DFT results

| Formula | Case | Theory | Remark | Result |
|---|---|---|---|---|
| interstitial B in the Cu(111) subsurface | 2.0 B nm⁻², minimum-energy subsurface site no deeper than 2.15 Å | rev-vdW-DF2 | - | largest displacement of a host atom 0.81 Å; strain energy of the host lattice 0.92 eV |
| N adsorbed on Ir(111) | least strongly bound atom of the N adlayer (5.2 nm⁻², 3 per cell), lowest-energy site, other adatoms remaining on the surface | rev-vdW-DF2 | metastable, as a structure with two adatoms bonded lies lower | largest displacement of a host atom (in the cell, from all its N atoms together) 0.08 Å; strain energy of the host lattice (in the cell, from all its N atoms together) 0.32 eV |
| interstitially dissolved H in the subsurface region of NiSi(010) terminated by Ni and Si | axes b < a < c, 1.7 H atoms/nm², most stable site up to 2.15 Å deep | rev-vdW-DF2 | - | largest displacement of a host atom 0.39 Å; strain energy of the host lattice 0.27 eV |
| atomic H on the stepped Ru(10-15) surface | H areal density 1.0 nm⁻², minimum-energy site | rev-vdW-DF2 | - | largest displacement of a host atom 0.05 Å; strain energy of the host lattice 0.03 eV |
| interstitial H in the Rh(111) subsurface | weakest-bound H at 10.6 atoms/nm² (6/cell), most stable site at 2.15–4.3 Å depth, others still adsorbed | rev-vdW-DF2 | - | largest displacement of a host atom (in the cell, from all its H atoms together) 0.07 Å; strain energy of the host lattice (in the cell, from all its H atoms together) 0.17 eV |
| subsurface O interstitial at the Si-terminated C54 TiSi2(111) surface | axes a < b < c, the most weakly bound atom of an adsorbed layer of 4.4 O atoms/nm² (3 per cell), with the others left on the surface, most stable site up to 2.15 Å deep | rev-vdW-DF2 | the clean surface is partly reconstructed; metastable, as a structure with a displaced host atom lies lower | largest displacement of a host atom (in the cell, from all its O atoms together) 1.05 Å; strain energy of the host lattice (in the cell, from all its O atoms together) 1.97 eV |
| B at a subsurface interstitial site of Al-terminated θ-CuAl2(001) | 1.4 × 10¹⁴ B atoms/cm², most stable position in the 2.15–4.3 Å depth range | rev-vdW-DF2 | - | largest displacement of a host atom 0.81 Å; strain energy of the host lattice 0.90 eV |
| atomic Cl on the Al/Sc-terminated Al3Sc(111) surface | 1.1 Cl atoms/nm², most stable site | rev-vdW-DF2 | - | largest displacement of a host atom 0.18 Å; strain energy of the host lattice 0.14 eV |
| TS geometry for migration of atomic hydrogen into the RuAl(100) surface terminated by Al | between the most stable absorbed states of H at depths ≤ 2.15 Å and 2.15–4.3 Å, at 1.4 atoms/nm² | rev-vdW-DF2 | - | largest displacement of a host atom 0.21 Å; strain energy of the host lattice 0.32 eV |